Simulation summary

When WN (phase not stated) is measured, the formation enthalpy is -24 kJ/mol.
Q: What does r2SCAN give for hexagonal WN (tungsten mononitride) (P6₃mc, No. 186)?
A: The energy of formation is -0.27 eV per atom.

Q: What does PET-OMAD-S+D3(BJ) (machine-learned potential) give for Rb3K2AgSb2 (R-3m)?
A: The energy of formation is -0.41 eV per atom.

Task: estimate the LAK result for trigonal GaSnLiF₆ (P312, No. 149) (remark: doubtful: it includes the strain energy of another functional's geometry).
Answer: energy of formation -2.93 eV per atom

Task: estimate the PBEsol result for Cd4SSe2Te (R3m).
Answer: energy of formation -0.52 eV per atom

Q: What does GAM give for orthorhombic Zn₄SeTe₃ (Cmmm, No. 65)?
A: The energy of formation is 0.05 eV per atom.

Task: estimate the LDA result for rhombohedral Au₃La₃SbAs₂H₃ (R3, No. 146).
Answer: energy of formation -0.86 eV per atom

Task: estimate the HSE06 result for tetragonal TiHf₃C₂N₂ (P4/mmm, No. 123).
Answer: energy of formation -1.45 eV per atom

Task: estimate the revTPSS result for cubic SnAuCd (F-43m, No. 216).
Answer: energy of formation -0.16 eV per atom